Q: What does HSE06-D3(BJ)//r2SCAN+rVV10 with a ωB97M-V cluster correction give for the etch step (*Ge)3GeF + HF(g) → (*Ge)2GeF2 + *GeH (HF breaking the Ge-Ge back bond) on F-covered Ge(111) with one adatom bound to each topmost Ge (1.25 nm² cell) (remark: not checked against measurements; a structure isn't fully relaxed)?
A: The reactant adsorption energy (negative if bound) is -0.30 eV and the product energy relative to the separated reactants is 0.59 eV.

Q: What does RPBE//r2SCAN+rVV10 give for the reaction AsH3(g) → AsH2* + H* (dissociative adsorption; AsH2 goes to the In atom and H to the P atom) at two top atoms that surface each other across a trough (bare In and bare P) on pristine InP(110) (1.47 nm² cell) (remark: not checked against measurements)?
A: The reactant adsorption energy (negative if bound) is -0.09 eV and the reaction energy ΔE (separated reactants → product) is -0.20 eV.

Q: What does r2SCAN+rVV10 give for the reaction O-WF5* + BEt3 → O-WEtF4* + BEt2F (ligand swap with a co-reactant; following O-H* + WF6 → O-WF5* + HF; the grafted W is bonded to one O of the surface) on α-cristobalite SiO2(101) with 4.9 single silanols per nm² (1.63 nm² cell) (remark: not checked against measurements)?
A: The adsorption energy before reaction (negative if bound) is -0.59 eV, the overall reaction energy, from separated reactants to separated products is 0.03 eV, the E(separated products, best site found) − E(separated reactants) is -0.03 eV, the reaction energy to the adsorbed product state, referenced to the separated reactants, before desorption is -0.35 eV and the desorption energy of the gaseous product is 0.38 eV.

Task: estimate the rev-vdW-DF2//r2SCAN+rVV10 result for the reaction MoO2Cl2 → MoO2Cl* + Cl* (dissociative adsorption) on bare monoclinic ZrO2(-111) (1.33 nm² cell) (remark: not checked against measurements).
Answer: adsorption energy before reaction (negative if bound) -2.47 eV, reaction energy from separated reactants to product -2.50 eV and product energy referenced to the separated reactants, at the energetically preferred site found -2.67 eV

Task: estimate the HSE06-D3(BJ)//r2SCAN+rVV10 result for the etch step (*Si)3SiF + H(g) → (*Si)2SiHF + *Si• (H• breaking the Si-Si back bond) on Si(111) with every top Si atom bearing a single F (1.15 nm² cell) (remark: not checked against measurements).
Answer: adsorption energy before reaction (negative if bound) -0.01 eV

Q: What does ωB97M-V//r2SCAN+rVV10 give for the etch step Br2(g) → Br (on 1 Hf and 1 O) + Br (on 2 Hf) (Br2 breaking its Br-Br bond) on clean m-HfO2(-111) (1.31 nm² cell) (remark: not checked against measurements)?
A: The adsorption energy before reaction (negative if bound) is -0.67 eV and the reaction energy relative to the separated reactants is -1.12 eV.

Q: What does RPBE//r2SCAN+rVV10 give for the reaction N2H4 → NH2* + NH2* (dissociative adsorption) on adsorbate-free Mo(110) (1.12 nm² cell) (remark: not checked against measurements)?
A: The adsorption energy before reaction (negative if bound) is -0.92 eV, the reaction energy from separated reactants to product is -3.44 eV and the product energy referenced to the separated reactants, at the energetically preferred site found is -3.45 eV.

Task: estimate the HSE06-D3(BJ)//r2SCAN+rVV10 result for the ligand transfer F* + Si(CH3)4 → CH3* + SiF(CH3)3, which hands CH3 to a top Ti atom (originally bonded to 4 O and 2 F) on fluorinated anatase TiO2(101), with 10.3 F per nm² (1.16 nm² cell) (remark: not checked against measurements).
Answer: adsorption energy before reaction (negative if bound) -0.45 eV, net reaction energy including product desorption, relative to the separated reactants 0.20 eV, reaction energy to the adsorbed products, referenced to the separated reactants, excluding desorption -0.24 eV and product desorption energy 0.44 eV

Q: What does RPBE//r2SCAN+rVV10 give for the ligand transfer O* + SO2Cl2 → O-SO2Cl* + Cl*, which hands Cl to a top Al atom (originally bonded to 3 O) on bare α-Al2O3(0001) (1.37 nm² cell) (remark: not checked against measurements)?
A: The adsorption energy before reaction (negative if bound) is -0.14 eV and the reaction energy relative to the separated reactants is -1.87 eV.

Q: What does r2SCAN+rVV10 give for the reaction Al(CH3)3(g) → Al(CH3)2* + CH3* (dissociative adsorption; Al(CH3)2 goes to the As atom and CH3 to the Al atom) at two bonded surface atoms (bare Al and bare As) on clean (110) surface of AlAs (1.36 nm² cell) (remark: not checked against measurements)?
A: The adsorption energy before reaction (negative if bound) is -1.68 eV and the reaction energy from separated reactants to product is -1.58 eV.

Q: What does HSE06-D3(BJ)//r2SCAN+rVV10 give for the reaction SiH2Cl2(g) → SiHCl2* + H* (dissociative adsorption) at the two atoms of one dimer (bare Ge and bare Ge) on clean Ge0.875Sn0.125(001)-2×1, strained to the lattice of Ge (−1.9%) (2.56 nm² cell) (remark: not checked against measurements; one random arrangement of the alloy)?
A: The adsorption energy before reaction (negative if bound) is -0.58 eV and the reaction energy from separated reactants to product is -1.76 eV.

Task: estimate the rev-vdW-DF2//r2SCAN+rVV10 result for the reaction Hf-N-H* + SiH2I2 → Hf-N-SiH2I* + HI (next cycle's ligand exchange; following N-H* + HfCl4 → N-HfCl3* + HCl and then N-HfCl3* + NH3 → N-HfCl2(NH2)* + HCl and then N-HfCl2(NH2)* + NH3 → N-HfCl(NH2)2* + HCl and then N-HfCl(NH2)2* + NH3 → N-Hf(NH2)3* + HCl; the grafted Hf is bonded to one N and two NH2 of the surface) on β-Si3N4 (0001) surface with NH2 and NH densities of 6.0 and 6.0 nm⁻², respectively (1.50 nm² cell) (remark: not checked against measurements).
Answer: adsorption energy before reaction (negative if bound) -1.74 eV, overall reaction energy, from separated reactants to separated products -0.34 eV, reaction energy to the adsorbed product state, referenced to the separated reactants, before desorption -2.15 eV and desorption energy of the gaseous product 1.80 eV

Task: estimate the r2SCAN+rVV10 result for the etch step CH3Cl(g) → CH3 (on 1 N) + Cl (on 1 Ga) (CH3Cl breaking its C-Cl bond) on adsorbate-free GaN(10-10) (0.99 nm² cell) (remark: not checked against measurements).
Answer: reactant adsorption energy (negative if bound) -0.84 eV and product energy relative to the separated reactants -2.52 eV

Q: What does r2SCAN+rVV10 give for the reaction BCl3 → BCl2* + Cl* (dissociative adsorption) on adsorbate-free Cu(111) (0.88 nm² cell) (remark: not checked against measurements)?
A: The adsorption energy before reaction (negative if bound) is -0.73 eV, the reaction energy from separated reactants to product is -1.01 eV and the product energy referenced to the separated reactants, at the energetically preferred site found is -1.12 eV.

Task: estimate the ωB97M-V//r2SCAN+rVV10 result for the ligand transfer F* + GaCl3 → Cl* + GaFCl2, which hands Cl to a top Al atom (originally bonded to 5 F) on fivefold-coordinated site on the α-AlF3 (01-12) surface (1.92 nm² cell) (remark: not checked against measurements).
Answer: adsorption energy before reaction (negative if bound) -1.80 eV

Task: estimate the r2SCAN+rVV10 result for the reaction Ru(dmbd)(CO)3 → Ru(dmbd)(CO)2* + CO* (dissociative adsorption; dmbd = 2,3-dimethylbutadiene) on adsorbate-free Rh(111) (0.99 nm² cell) (remark: not checked against measurements; r2SCAN+rVV10's magnetism here may be an artefact).
Answer: adsorption energy before reaction (negative if bound) -3.51 eV, reaction energy from separated reactants to product -3.98 eV and product energy referenced to the separated reactants, at the energetically preferred site found -4.58 eV